Simulation summary

Sn₂RhCr in Amm2, No. 38 | DFT-r2SCAN | formation energy: -0.26 eV per atom
MnZnSb in P21/m | r2SCAN+rVV10 | formation energy: -0.13 eV per atom
RuTi₂LaNa₂O₉ in P3̄c1, No. 165 | r2SCAN+U | formation energy: -2.71 eV per atom
RuK₃O₃ in P4₂/mnm, No. 136 | DFT-r2SCAN | formation energy: -1.30 eV per atom
OsFeNi₂O₆ in R3, No. 146 | r2SCAN+U | formation energy: -1.34 eV per atom
ScMnN₂ in P2₁/c, No. 14 | DFT-r2SCAN | formation energy: -1.36 eV per atom
CuSrC in P1̄, No. 2 | DFT-r2SCAN | formation energy: -0.08 eV per atom
Tl₂Co₈La₃ in P3̄m1, No. 164 | DFT-r2SCAN | formation energy: 0.05 eV per atom
Ta₂In₂O₅ in C2/m, No. 12 | DFT-r2SCAN | formation energy: -2.07 eV per atom
V₄ScLu₃Ge₄ in P4mm, No. 99 | DFT-r2SCAN | formation energy: -0.68 eV per atom
Rh₂BaGe₂As₄ in P3̄m1, No. 164 | DFT-r2SCAN | formation energy: -0.42 eV per atom
TaMg₂O₄ in Imm2, No. 44, NM calculation | DFT-r2SCAN | formation energy: -2.91 eV per atom
AlSbSiO₆ in P3, No. 143 | DFT-r2SCAN | formation energy: -2.48 eV per atom
Zr4V3CrAs4 in P4/mmm | DFT-r2SCAN | formation energy: -0.93 eV per atom
FeScRuO5 in Cc | r2SCAN+U | formation energy: -2.18 eV per atom
CoRhBi3 in Cmmm | r2SCAN+rVV10 | formation energy: 0.04 eV per atom
Ta₄Si in P1̄, No. 2 | DFT-r2SCAN | formation energy: -0.27 eV per atom
Mo₂YN₅ in Pnc2, No. 30 | DFT-r2SCAN | formation energy: -0.75 eV per atom
Pt₂Fe₅Mn in P4̄m2, No. 115 | DFT-r2SCAN | formation energy: -0.20 eV per atom
Be₆SiC₄ in P4̄m2, No. 115 | DFT-r2SCAN | formation energy: -0.24 eV per atom
Rh₂Sc₂FeCu₃O₉ in P6̄m2, No. 187 | r2SCAN+U | formation energy: -1.84 eV per atom
RuCo₃La₄ in R3̄m, No. 166 | DFT-r2SCAN | formation energy: -0.07 eV per atom
AuAg₂F₆ in P4₂/m, No. 84 | DFT-r2SCAN | formation energy: -1.19 eV per atom
Ga₃CoMn₄ in Im3̄m, No. 229 | DFT-r2SCAN | formation energy: -0.23 eV per atom